According to PBE+D3(BJ), HgI₄Mg [P2₁/m] (remark: doubtful) has a hole mass (harmonic mean over directions) of 0.694 m_e.

As measured, undoped Si3N4 (amorphous) has a band gap of 4.8 eV (photoelectron spectroscopy). At the DFT-PBEsol level, a neutral O interstitial in β-Si3N4 [P63/m] (28-atom cell) shows a theoretical widest gap near the Fermi level of 3.595 eV and a theoretical gap between filled and empty levels of 3.595 eV.

According to DFT-PBEsol, a (110)-oriented surface of zinc-blende CTa (8.5 Å film) has a density of states within about 0.2 eV of the Fermi level of 0.351 states/eV per atom.

According to optB86b-vdW, a (100)-oriented surface of MoTi [Cmmm] (7.9 Å film) (remark: doubtful: it includes the strain energy of another functional's geometry) has a surface energy of 2.73 J/m2.

Experiment gives GaSb (F-43m) a band gap of 0.72 eV (sphalerite, at Γ). According to HSE06@PBE, GaSb has a theoretical smallest direct gap of 1.002 eV.

At the DFT (r2SCAN) level, Al₂In₄P₃Sb₃ [Cm] shows an energy of formation of -0.28 eV/atom.

At the DFT-PBEsol level, WCrSi4 [C2/m] shows an elastic Debye temperature of 696.9 K.

According to PBE0@PBE, a sheet of WMoO6 [Pm] (2 layers) has a theoretical smallest direct gap of 3.870 eV.